| formula | system | theory | remark | result |
|---|---|---|---|---|
| tetragonal P42/nmc Hf0.5Zr0.5O2 with Ba substituting 6.25% of the cation sites and charge-compensating vacancies on 3.12% of the O sites | epitaxially strained to the (111) plane of the polar phase at -2% biaxial strain, in its own lowest-energy orientation, single Hf15Zr15Ba2O62 SQS | r2SCAN+rVV10 | the tetragonal cell is distorted, and is tetragonal only on average | effective coordination number of Ba 7.6; mean bond length of Ba 2.609 Å; effective coordination number of Hf 6.4; mean bond length of Hf 2.116 Å; effective coordination number of Zr 6.7; mean bond length of Zr 2.145 Å |
| O-deficient, Ba-doped monoclinic ZrO2 (P21/c), 6.25% of cation sites holding Ba and 3.12% of O sites empty for charge neutrality | zero pressure, one Zr30Ba2O62 SQS | r2SCAN+rVV10 | - | effective coordination number of Ba 5.8; mean bond length of Ba 2.574 Å; effective coordination number of Zr 6.5; mean bond length of Zr 2.138 Å; effective coordination number of O 3.3; mean bond length of O 2.140 Å |
| tetragonal (P42/nmc) Hf0.25Zr0.75O2 with Ba on 6.25% of the cation sites and compensating vacancies on 3.12% of the O sites | stress-free, one quasi-random Zr23Hf7Ba2O62 cell | r2SCAN+rVV10 | the tetragonal cell is distorted, and is tetragonal only on average | effective coordination number of Ba 7.7; mean bond length of Ba 2.628 Å; effective coordination number of Zr 6.6; mean bond length of Zr 2.146 Å; effective coordination number of Hf 6.4; mean bond length of Hf 2.132 Å |
| polar Pca2₁ ZrO2 containing Ba on 3.12% of cation sites together with compensating O-site vacancies on 1.56% of O sites | epitaxially strained to the (001) plane of the polar phase at -3% biaxial strain, in its own lowest-energy orientation, single Zr31BaO63 SQS | r2SCAN+rVV10 | - | effective coordination number of Ba 6.9; mean bond length of Ba 2.602 Å; effective coordination number of Zr 6.6; mean bond length of Zr 2.136 Å; effective coordination number of O 3.3; mean bond length of O 2.135 Å |
| perovskite (SrTiO3)_8 containing 4 substitutional Ba at Sr positions | one quasi-random cell, (001) film clamped to the lattice of SrVO3, space group P42mc | r2SCAN+rVV10 | not checked against measurements; for one orientation of the dopants | effective coordination number of Ba 11.7; largest displacement of Ba from its ideal site 0.17 Å; mean bond length of Ti 1.902 Å; shortest bond of Ti 1.817 Å; effective coordination number of Ti 5; largest displacement of Ti from its ideal site 0.26 Å |
| perovskite (SrTiO3)_8 containing 5 substitutional Ba at Sr positions | SG Cm, 1 SQS cell, unstressed | r2SCAN+rVV10 | not checked against measurements | effective coordination number of Ba 11.9; largest displacement of Ba from its ideal site 0.08 Å; mean bond length of Ti 1.955 Å; shortest bond of Ti 1.867 Å; effective coordination number of Ti 5.5; largest displacement of Ti from its ideal site 0.17 Å |
| polar orthorhombic (Pca21) HfO2 with Ba on 3.12% of the cation sites and compensating vacancies on 1.56% of the O sites | (111) film at +1% biaxial strain, one quasi-random Hf31BaO63 cell | r2SCAN+rVV10 | - | effective coordination number of Ba 7.0; mean bond length of Ba 2.597 Å; effective coordination number of Hf 6.6; mean bond length of Hf 2.134 Å; effective coordination number of O 3.3; mean bond length of O 2.134 Å |
| polar orthorhombic (Pca21) ZrO2 with Ba on 6.25% of the cation sites and compensating vacancies on 3.12% of the O sites | (111) film at +2% biaxial strain, one quasi-random Zr30Ba2O62 cell | r2SCAN+rVV10 | the polar phase is strongly distorted | effective coordination number of Ba 7.3; mean bond length of Ba 2.644 Å; effective coordination number of Zr 6.4; mean bond length of Zr 2.142 Å; effective coordination number of O 3.2; mean bond length of O 2.145 Å |
| (111) SrTiO3/BaTiO3 perovskite SL | alternating 1 and 3 cation layers, stress-free, space group R3m | r2SCAN+rVV10 | not checked against measurements | effective coordination number of Ba 11.9; largest displacement of Ba from its ideal site 0.09 Å; mean bond length of Ti 1.956 Å; shortest bond of Ti 1.880 Å; effective coordination number of Ti 5.4; largest displacement of Ti from its ideal site 0.18 Å |